Computed values

When AlCl adsorbed on the mixed aluminum/rhodium-terminated (110) face of RhAl already covered with 7.9 phosphorus atoms per square nanometer (lateral cell area: 1.01 nm²) is calculated with rev-vdW-DF2 (remark: the surface itself rearranges; the layer rearranges into a lower form than its reference; the search may have missed a lower arrangement of the layer), the closest Al(ads)–P(surf) contact is 2.41 Å, the closest Al(ads)–Rh(surf) contact is 2.59 Å, the shortest Al-Al bond length at the adsorbate/surface interface is 2.86 Å and the d_Al–Cl of the adsorbed species is 2.14 Å.